According to DFT-r2SCAN, Sc4InN5 (space group R-3m) (+1.5% uniaxial strain along [11-20]) has a theoretical bandgap energy of 0.84 eV.

According to DFT (LDA), MoSiC2 (space group P-4m2, #115) (+3% biaxial strain in (001), no Poisson relaxation) has a near-Fermi-level density of states (DOS, window half-width ≈ 0.2 eV) of 0.645 states/eV per atom, a mean magnitude of the group velocity on the Fermi surface of 4.043 10⁵ m/s, an E_strain of 28.02 meV/atom and a direction-averaged in-plane stress σip (positive for tension) of 12.03 GPa.

According to DFT-PBE, InAlAsSb (space group R3m, #160) (-1.5% strain applied along the [0001] axis) has an E_strain of 1.749 meV/atom and a stress along the uniaxial loading direction (positive for tension) of -1.251 GPa.

According to GFN1-xTB (tight binding), Ge3C (space group P-4m2, #115) (remark: without LO-TO splitting) has a top zone-centre optical mode of 441 cm^-1.

At the DFT-PBEsol level, K2CdZnSb2 (space group P-6m2, #187) (remark: doubtful: the k-mesh, or the interpolation on it, may be too coarse) shows a transverse elastic wave velocity in the polycrystal of 1.769 km/s and a Debye temperature ΘD from the average sound velocity of 184.1 K.

According to DFT-PBE, a 2D form of SnSb2Te4 (biaxial in-plane strain ε = +3%) has an ionisation energy of 5.15 eV.

At the DFT (LDA) level, a 2D form of SnO (biaxial in-plane strain ε = +4%) shows a lowest zone-center optical phonon frequency (negative if imaginary) of 103.8 cm^-1.

At the DFT (LDA) level, Ge4Se3Te (space group Pm) (remark: doubtful) shows a CBM effective mass of 0.27 m_0.